substrate-free Hf₀.₅Zr₀.₅O₂ film with a thickness of 2 cation layers, cut parallel to the (001) plane of the polar Pca21 crystal, [001] polar axis, Hf and Zr on alternating atomic planes, adsorption of 2 H₂O per face plus transfer of 1 H⁺ from the positive to the negative face in each 26 Å² cell
functional: r2SCAN+rVV10
remark: not checked against measurements
mean bond length ⟨d⟩ between H₂O and its 1 cation neighbour on the face with negative bound charge: 2.29 Å
⟨q_Bader⟩ for H₂O coordinated by 1 cation on the negative polar face: -0.01 e

substrate-free ZrO₂ film with a thickness of 6 cation layers, cut parallel to the (101) plane of the polar Pca21 crystal, c-axis polarization, 37 Å² cell, 3 H₂O added to each surface, 1 H⁺ relocated from the positively poled to the negatively poled surface
functional: r2SCAN+rVV10
remark: not checked against measurements
mean bond length ⟨d⟩ between H₂O and its 1 cation neighbour on the face with negative bound charge: 2.39 Å
⟨q_Bader⟩ for H₂O coordinated by 1 cation on the negative polar face: 0.00 e

(100)-cut slab of B1-MgO (Fm-3m) with 8 cationic layers and vacuum on both sides, 2×2 lateral supercell (A = 35 Å²), top and bottom surfaces each carrying 4 HF
functional: r2SCAN+rVV10
remark: not checked against measurements; it may have no barrier to the lower form; sensitive to the arrangement of H; only metastable
average bond length of H₂O bonded to 1 cation on the surface with the higher vacuum level: 1.98 Å
average Bader charge of H₂O bonded to 1 cation on the surface with the higher vacuum level: 0.00 e

substrate-free HfO₂ film with a thickness of 8 cation layers, cut parallel to the (011) plane of the polar Pca21 crystal, polar axis [001], H₂O-covered surfaces (3 H₂O/37 Å² each)
functional: r2SCAN+rVV10
remark: not checked against measurements
mean bond length ⟨d⟩ between H₂O and its 1 cation neighbour on the face with negative bound charge: 2.31 Å
⟨q_Bader⟩ for H₂O coordinated by 1 cation on the negative polar face: 0.02 e